Compound  System  Method  Remark  W–O distance in the transition state, breaking bond [angstrom]  net charge on the adsorbate at the saddle point (Bader partitioning) [e]  Zero-point energy correction to the forward activation energy [eV]
cleavage of WO2Cl2* into WOCl2* + O* on a tetragonal WSi2(112) slab terminated by Si and pre-covered by 4.8 CH3 per nm²  periodic surface cell of 1.24 square nanometres  rev-vdW-DF2  the saddle has no imaginary mode on a rigid slab; the surface itself rearranges; the layer rearranges into a higher form than its reference, and a lower one may exist  2.54  -2.48  0.00